HgZn5S5Se (P3m1) by TASK → electron effective mass 0.28 m_e
ordered Si0.5Ge0.5 (P-6m2) by TASK → electron effective mass 0.31 m_e
SnH3Br (Cmc21) by rVV10 → electron effective mass 0.39 m_e
C5H3I2N (Fmm2), P = 1 GPa by r2SCAN+D4 → electron effective mass 0.81 m_e
scandium indium aluminum nitride (Sc2In2Al3N7) (Cm), ε = -2.4% along [010], all other strain components zero by DFT (r2SCAN) → electron effective mass 0.86 m_e
magnesium tin oxide (Mg6SnO8) (Fm-3m), (001)-plane biaxial strain: -0.75% by DFT (r2SCAN) → electron effective mass 0.36 m_e
lithium bismuth oxide (LiBiO3) (R3c) by DFT (PBEsol) → electron effective mass 0.49 m_e
orthorhombic KNbO3, P = 10 GPa by DFT (PBEsol) → electron effective mass 0.40 m_e
Sc3InAlN5 (R3m) by rev-vdW-DF2 → electron effective mass 0.47 m_e
Ba2SeH2 (I4/mmm) by DFT (r2SCAN) → electron effective mass 0.50 m_e
Hf3SiO8 (I-42m) by AM05 → electron effective mass 1.44 m_e
C2H6Cl5TaSe (Cmc21) by r2SCAN+D3(BJ) (remark: doubtful) → electron effective mass 4.93 m_e
perovskite YCrO3, uniaxially strained by -0.8% along [100] by vdW-DF (remark: not the ground state; doubtful: the result may have an error that comes from the set-up or the analysis) → electron effective mass 1.90 m_e
ordered AlAs0.75Sb0.25 (R3m), uniaxially strained by +1% along [0001] by LAK → electron effective mass 0.35 m_e
Cd2Zn4S5Te (P3), (0001)-plane biaxial strain: -1.5% by DFT (r2SCAN) → electron effective mass 0.17 m_e
magnesium beryllium cadmium telluride (Mg2BeCd3Te6) (P3m1) by mBJ → electron effective mass 0.20 m_e